Crystal; System; Method; Remark; Initial-state O 1s binding energy relative to the average for oxygen in the defect-free film [eV]; Initial-state contribution to the O 1s binding energy shift, referenced to the same atom with no defect present [eV]
non-crystalline InGaZnO4; "O atom (neighbours Zn at 1.93 Å (which has 4 O), Ga at 1.96 Å (4 O), Zn at 2.01 Å (5 O), In at 2.21 Å (6 O); 2.51 Å from the defect) at interstitial H (charge -1; as H on metal; nearest metals Ga at 1.7 Å, Zn at 1.7 Å, Zn at 2.8 Å, Ga at 3.1 Å and Zn at 3.2 Å)"; r2SCAN; "not checked against measurements; a learned potential made the glass; usually not the lowest form at this charge; without the cell's charged background, about 0.2 eV higher per unit of positive charge; with the core hole its sign may differ"; -0.42; -0.43